crystal; symmetry; case; method; result
scandium vanadium germanide ScVGe4; F222; -0.5% biaxial strain in the (010) plane; LDA; average DOS within approximately ±0.2 eV of the Fermi level 0.447 states/eV per atom
intermetallic TaMo2; I4/mmm; on the lattice of WMo2; PBE; "average DOS within approximately ±0.2 eV of the Fermi level 0.420 states/eV per atom; polarization-averaged intraband plasma energy 7.252 eV; bare in-plane plasma frequency ω_p,ab 7.442 eV; Drude ħω_p (c-axis component) 6.856 eV; (ρλ)_avg over directions 8.606 10⁻¹⁶ Ω m²; ρ_0λ within the basal plane 8.258 10⁻¹⁶ Ω m²"
AlBNAs; Pmm2; -; r²SCAN+rVV10; average DOS within approximately ±0.2 eV of the Fermi level 0.191 states/eV per atom
Ti4CN3; Pm-3m; at 7.5 GPa; r²SCAN; "average DOS within approximately ±0.2 eV of the Fermi level 0.355 states/eV per atom; G_VRH 228.7 GPa; aggregate Young's modulus Y (VRH) 554.2 GPa; second-order elastic constant C11 689.7 GPa; second-order elastic constant C12 135.7 GPa; second-order elastic constant C44 201.1 GPa"